First-principles data

compound; space group; experimental value; functional; result
Te3S9; R3; -; r2SCAN+rVV10; volume per atom 28.2 Å3/atom
La₂HgBi₄; P4̄m2; -; r²SCAN; volume per atom 32.4 Å3/atom
FeNb₂S₄; Cc; -; r2SCAN+rVV10; calculated E_gap 0.17 eV
Li₃BiO₄; C2/m; -; the RPA on the volume (on PBEsol's orbitals); RPA equilibrium volume 10.25 Å3/atom
LiH2PO2; C2/m; -; r2SCAN+rVV10; "ρ 1.64 g/cm^3; energy relative to competing phases 50 meV/atom; cohesive energy of the solid 4.08 eV/atom"
CaAlNb₂O₆; Imm2; -; r²SCAN; volume per atom 11.5 Å3/atom
CuPt-ordered GaAs₀.₅P₀.₅; R3m; GaAs0.5P0.5 (alloy, F-43m): smallest direct gap 2.04 eV (polycrystal, 1e+17 carriers per cm³, 300 K, electroreflectance); r²SCAN; calculated smallest direct gap 1.46 eV
Ag₃Al₂Te₄I; I4̄m2; -; HSE06 with spin-orbit coupling; "HSE06+SOC band gap 1.29 eV; HSE06 spin splitting at the valence band maximum 1 meV; Rashba spin-orbit coupling parameter at the top of the valence band in HSE06 0.13 eV Å; spin splitting at the bottom of the conduction band with the HSE06 hybrid functional 1 meV; Rashba parameter at the conduction band minimum (HSE06) 0.16 eV Å; proportion of conduction band edge spin polarization along one axis, HSE06 hybrid functional 50 %"